At the r2SCAN on HSE06 geometries level, Ga_N in wurtzite GaN (charge +2, spin 1, about C3v symmetry, nucleus: Ga with 3 N at 1.90 to 1.92 Å and 1 Ga at 2.37 Å, 2.37 Å from the atom with the most spin, mean of 3 alike) (remark: the isotropic part lacks core polarization; in a test radical the isotropic part was over 25% off the all-electron value) shows a gallium-69 contact hyperfine constant of 106 MHz and an axial hyperfine coupling constant b of ⁶⁹Ga (with A∥ = a + 2b) of 32.1 MHz.
At the PBEsol on HSE06 geometries level, the (V_Ga–F_O) defect complex in β-Ga2O3 in C2/m, no. 12 (charge +1, spin 3/2, on the Ga site with 4 O at a mean 1.84 Å and the O site with 3 Ga at a mean 1.91 Å, about Cs symmetry, nucleus: Ga with 6 O at 1.91 to 2.12 Å, 4.51 Å from the atom with the most spin) (remark: the ground state is unsure; the isotropic part lacks core polarization) shows a gallium-69 contact hyperfine constant of -26.5 MHz and an axial hyperfine coupling constant b of ⁶⁹Ga (with A∥ = a + 2b) of 0.41 MHz.
According to DFT-HSE06, the (H_i–Li_Zn) defect complex in InGaZnO4 in P2/m, no. 10 (Ga and Zn ordered in rows, charge +1, spin 1/2, about C1 symmetry, nucleus: Ga with 5 O at 1.85 to 2.10 Å, 1.98 Å from the atom with the most spin) (remark: the isotropic part lacks core polarization) has a gallium-69 contact hyperfine constant of -61.2 MHz and an axial hyperfine coupling constant b of ⁶⁹Ga (with A∥ = a + 2b) of -1.00 MHz.